DFT results

Crystal  System  Functional  Remark  Result
atomic O adsorbed on Ge(100)-(2×1), with one Cl on each dimer atom  at an adsorbate coverage of 0.78 per square nanometre  r2SCAN+rVV10  a bond of the surface opens  shortest bond from adsorbate O to surface Ge 1.78 Å
gas-phase dissociative ionization e⁻ + Ru(CO)4(NMe3) → Ru(CO)3(NMe3) + CO⁺ + 2 e⁻  -  ωB97M-V//ωB97X-D3(BJ)  not checked against measurements  thermochemical threshold energy at 0 K 15.35 eV
clean Ru(0001)  reaction RuO4 → RuO3* + O* at a full inhibitor layer of bis(dimethylamino)dimethylsilane (bound by SiMe2(NMe2)2 → SiC6H17N2* + ½ H2; 1.9 per nm²), less one molecule per cell,, 1.57 nm² periodic slab model  optB88-vdW//r2SCAN+rVV10  not checked against measurements; an unconfirmed saddle  transition-state energy (relative to the separated reactants) -5.07 eV; shift of the transition-state energy by the inhibitor (inhibited less uninhibited surface, each at its best site) -0.51 eV
amorphous mixed oxide of indium, gallium and zinc in the atomic proportions 1:1:4  O atom (bonded to 1 In, 1 Ga and 1 Zn at 1.82 to 2.14 Å), melt-quench model no. 1, without defects  HSE06 on r2SCAN geometries  such values missed their lab check; a learned potential made the glass  quadrupole coupling C_Q of ¹⁷O -3.64 MHz
oxygen interstitial in a-InGaZnO4  at a site where it rests at charge 0 as a peroxide ion, with O bonded to Ga at 1.96 Å, Zn at 2.07 Å, In at 2.38 Å, and O bonded to Ga at 2.05 Å, Ga at 2.12 Å, In at 2.38 Å  r2SCAN  a learned potential made the glass; not checked against measurements, and a related check on crystals missed; a single hole may be bound too weakly; one site in one model; includes a lasting rearrangement of the glass  effective correlation energy U -0.25 eV
baddeleyite-type hafnium oxide  S_O center, 4e site, 3×Hf + 1×O coordination, d_avg = 2.19 Å, μi = μi(pure element)  r2SCAN with HSE06 band edges  not checked against measurements  formation energy with Fermi level in mid gap 5.21 eV; most stable charge with Fermi level in mid gap 0.00 e
Mg+Nb co-substituted rocksalt GaN (cation-site fractions: 4.17% Mg, 2.08% Nb)  fully relaxed, single Ga45Mg2NbN48 SQS  r2SCAN+rVV10  -  effective coordination number of Ga 6.0; mean bond length of Ga 2.106 Å; effective coordination number of Nb 6.0; mean bond length of Nb 2.097 Å; effective coordination number of Mg 6.0; mean bond length of Mg 2.186 Å
one Co atom on free-standing monolayer 1H-WSe2 with a vacancy of one W and three of its Se neighbours (cut from the upper face)  -  HSE06+rVV10 on r2SCAN+rVV10 geometries  the same calculation in r2SCAN+rVV10 missed its lab check  binding energy (at its deepest site, against the free atom, positive if bound) 4.00 eV; energy relative to the free atom (at the transition state for passing through) -3.94 eV; energy relative to an adatom on the pristine sheet (at its deepest site) -3.21 eV; energy relative to an adatom on the pristine sheet (at the transition state for passing through) -3.14 eV
β-gallium oxide  Fe_i center  r2SCAN with HSE06 band edges  a lower state may be missing; a charge may not be stable; the carriers may be the host's own; a further charge may be stable  highest stable charge 5 e
decomposition of surface-bound SiHCl3 to surface-bound SiCl3 and hydrogen adatom on Mo(111)  -  harmonic transition-state theory on optB88-vdW//rev-vdW-DF2  the same calculation in rev-vdW-DF2 missed its lab check on barriers; it probably has a faster way to split; the saddle is mainly another motion than the bond's breaking; further bonds break past the saddle  log10 of the forward rate constant in s⁻¹ (200 °C) 12.5; log10 of the forward rate constant in s⁻¹ (300 °C) 12.5; log10 of the forward rate constant in s⁻¹ (400 °C) 12.5; log10 of the backward rate constant in s⁻¹ (300 °C, per site at unit coverages) -8.1; log10 of the reaction probability per collision from the gas (300 °C) 0.0
bare anatase TiO2(101)  ordered monolayer of the sulfonic acid C12H26O3S (R-SO3H → RSO3* + H*, R = dodecyl, H* on a surface anion), 3.45 molecules per nm², 2 per cell  rev-vdW-DF2  this kind of calculation missed its lab check  monolayer thickness (from the uncoated surface's top atom to the molecules', not counting H) 12.1 Å
the reaction (CH3)3CN* → CH3C(CH2)(CH3)N* + H* on Si-terminated tetragonal MoSi2(112) precovered with 16.9 Si per nm²  1.24 nm² cell  rev-vdW-DF2  the layer has a lower arrangement that the search missed; the surface itself rearranges; counts from the reactant's rearranged layer  C-H distance in the transition state (breaking bond) 1.79 Å; magnitude of the transition state's imaginary frequency (rigid slab) 998 cm-1; net Bader charge on the adsorbate in the transition state -1.83 e; zero-point correction to the forward barrier -0.18 eV
Si-Si bond oxidation in an aqueous medium with ClO⁻ as the oxidant (silicon represented by a SiH(SiH3)2-SiH3 cluster)  3 additional explicit water molecules, 1 M etchant, stepwise oxidation, alternative to the lowest pathway found  LC-ωPBE-D3(BJ)/SMD//B3LYP-D4  this method missed its lab check; the vibrations don't confirm a saddle  Gibbs energy barrier at 25 °C (largest rise from the reactants or any minimum reached first) 77.9 kJ/mol
non-polar orthorhombic (Pbcn) HfO2 with Y on 6.25% of the cation sites, compensating vacancies on 1.56% of the O sites and uncompensated vacancies on 3.12% of the O sites  fully relaxed, single Hf30Y2O61 SQS  r2SCAN+rVV10  an electronic state is unsure  mean Bader charge of Y 2.18 e; mean Bader charge of Hf 2.65 e; mean Bader charge of O -1.38 e
aqueous-phase scission of the Si-O linkage by F⁻ in the Si(CH3)3-OH cluster representing a low-κ organosilicate dielectric  3 additional explicit water molecules, 1 M etchant, associative mechanism  PBE0-D3(BJ)/SMD//B3LYP-D4  this method missed its lab check; the change with temperature is unreliable  log10 of the Eyring rate per bond in s⁻¹ (80 °C, 1 mol/L of etchant) -3.3
the gas-phase abstraction YCl3 + SiH3 → YCl2 + SiH3Cl  -  PW6B95-D3(BJ) on a saddle from the learned potential OrbMol-v2  not checked against measurements; DFT didn't confirm this saddle  transition-state electronic energy relative to the separated reactants (doublet path) -6.5 kJ/mol